Calculated properties

| Compound | Case | Functional | Remark | Energy relative to 4 perovskite BaSnO₃ + 1 rock-salt BaO [meV per formula unit] |
|---|---|---|---|---|
| Ruddlesden-Popper phase Ba₅Sn₄O₁₃ | stress σ = 0 | HSE06 on r2SCAN+rVV10 geometries | not checked against measurements | -458.6 |